## orthorhombic inverse perovskite Ca<sub>3</sub>GeO [Pnma], temperature: 300 K
r2SCAN meta-GGA results
frequency ω at which the normalized cumulative κ<sub>L</sub> of 100 nm grains reaches 50%: 105 cm⁻¹
frequency ω at which the normalized cumulative κ<sub>L</sub> of 100 nm grains reaches 90%: 307 cm⁻¹

## K2NiF4 [I4/mmm], at 300 K
r2SCAN+U results
frequency ω at which the normalized cumulative κ<sub>L</sub> of 100 nm grains reaches 50%: 77 cm⁻¹
frequency ω at which the normalized cumulative κ<sub>L</sub> of 100 nm grains reaches 90%: 269 cm⁻¹